DFT results

At the r²SCANh level, AgLa₃O₆ (#10) shows a magnetic moment per atom of 0.00 μB per atom. At the DFT-r2SCAN level, Al₁₁Tc₄ (#2) shows an E_f of -0.51 eV/atom. According to Boltzmann equation in the hybrid HSE06, with Sr's mass set to 20.5, O₁₆Sr₂Zr₇ (#148) (temperature: 300, grain: 20, mass of: Sr, mass: 20.5) has a coherence fraction κC/κL at 300 K (HSE06 phonon BTE, one element's mass changed) of 12.57 %, a HSE06-BTE ratio of four-phonon to total scattering for heat-conducting modes at T = 300 K, with the mass of one atomic species altered of 3.5 %, a Λ50% of κL accumulation (300 K, BTE, HSE06, one element's mass changed) of 35.8 nm, a κL along a at 300 K (HSE06 BTE, one element's mass changed) of 5.53 W/m-K, a κph,b (300 K, HSE06 BTE, modified mass for one atomic species) of 5.53 W/m-K and a lattice thermal conductivity along the c axis at 300 K (BTE, HSE06) with the atomic mass of one element altered of 5.99 W/m-K. At the DFT-HSE06 level, CuO₂Tb (#166) (remark: 4f levels left out) shows a computed E_gap of 3.87 eV. According to r²SCAN+D4, the S₃Sb₄ (0001) surface (#166) has a surface energy γ of 0.15 J/m^2. At the r²SCAN+rVV10 level, La2MgZrO6 (P21/c) shows an average volume per atom of 13.1 Å³ per atom. At the DFT-PBEsol level, Al₃Se₄ (#215) (wavelength: 633, thickness: 10) shows a difference in %R between polarizations (λ = 633 nm) of 0 points, a spectrally averaged (400–700 nm) volume-normalised absorption of a small nanosphere in water of 2.8 μm² per μm³, a spectrally averaged (700–1350 nm) volume-normalised absorption of a small nanosphere in water of 31.6 μm² per μm³ and a mean imaginary relative permittivity ε″ due to interband transitions in the 800–2500 nm range of 4.8. At the DFT-r2SCAN level, AsBBa₃O₃ (#194) shows an ω_max(Γ) without LO-TO splitting of 1200 cm^-1, a frequency of the most intense Raman mode in the 120–400 cm⁻¹ range of 128 cm^-1, a dS/dΩ of the strongest Raman line within 120–400 cm⁻¹ of 353.8 10⁻⁹ per cm and steradian, an integrated intensity of the strongest Raman peak between 120 and 400 cm⁻¹ relative to the whole spectrum of 79 % and a combined scattering efficiency of all Raman peaks from 120 to 400 cm⁻¹ (longitudinal optical phonons omitted) of 359.9 10⁻⁹ per cm and steradian. At the Boltzmann equation in r²SCAN, with Al's mass set to 69 level, ZnAl2GeN4 (Pmn21) (temperature: 300, mass of: Al, mass: 69.0) shows an average lattice thermal conductivity at 300 K (BTE, r2SCAN) with the atomic mass of one element changed of 95.00 W/m-K, a maximum directional κL at 300 K from the r2SCAN phonon Boltzmann transport equation with one element's mass modified of 101.88 W/m-K, a lowest directional κL at 300 K (r2SCAN, phonon BTE, mass of one element altered) of 91.34 W/m-K, a ratio of κph along the most conductive direction to that along the least conductive at 300 K with one element assigned a different mass (Boltzmann transport, r²SCAN meta-GGA) of 1.12, an isotopically pure average lattice thermal conductivity at 300 K (r2SCAN, BTE, one element's mass changed) of 101.97 W/m-K and a mean relative phonon linewidth at 300 K (BTE, r2SCAN, one element's mass changed) of 0.44 %. At the DFT-r2SCAN level, IrO₈Ru₃ (#71) shows a bulk modulus of 265 GPa. According to r²SCAN, for the best-conducting or the mean polarisation, TbCu6Al6 (Immm) has a lowest plasmon energy (best-conducting or mean polarization) of 16.24 eV. At the r²SCAN+U level, Cs3Mn3V4O16 (P-1) shows a computed direct gap Eg^dir of 1.06 eV. According to DFT-HSE06, zinc-blende CdS (F-43m) has a computed E_gap of 2.11 eV. As measured, CdS (F-43m) has a band gap of 2.4 eV (sphalerite). According to DFT (LDA), Bi₃Ir (#62) has an E_f of 0.00 eV/atom. At the DFT-r2SCAN level, CuAu-ordered In₀.₅Al₀.₅As (#115) shows an electron effective mass m* of 0.09 m_0. According to DFT-r2SCAN, orthorhombic FeSi₂ (temperature: 600, carriers: holes, doping: 19) has an AMSET-calculated p-type mobility at 600 K along the axis with the second-highest mobility of 39 cm²/(V s), a POP share of the total hole scattering rate at 600 K (pure crystal) of 98 %, an inverse hole lifetime due to polar phonons in the impurity-free crystal at 600 K of 41.3 per ps, an AMSET-calculated mobility at 600 K for a hole concentration of 10¹⁹ cm⁻³ of 33 cm²/(V s), an AMSET electrical conductivity at 600 K for a hole concentration of 10¹⁹ cm⁻³ of 53 S/cm and a p-type PF_max (AMSET, best axis, 600 K) of 28.0 μW/(cm K²).